DFT results

## Ru2YSiC (Cmcm)
r2SCAN results
enthalpy of formation: -0.70 eV atom⁻¹

## Zr16InLu15O56 (C2)
r2SCAN results
enthalpy of formation: -3.62 eV atom⁻¹

## Hg2Sc7Te2 (Imm2)
r2SCAN results
enthalpy of formation: -0.70 eV atom⁻¹

## Cu3MgSc2 (P4/mmm)
r2SCAN results
enthalpy of formation: -0.20 eV atom⁻¹

## SnTi3O8 (Cmmm)
r2SCAN results
enthalpy of formation: -2.94 eV atom⁻¹

## Ga32O47Se (C2)
B3LYP results
enthalpy of formation: -1.87 eV atom⁻¹

## ilmenite BiNaO3 (R-3)
HSE06 results
enthalpy of formation: -1.10 eV atom⁻¹

## hexagonal elpasolite AlNaCs2F6
r2SCAN results
enthalpy of formation: -3.44 eV atom⁻¹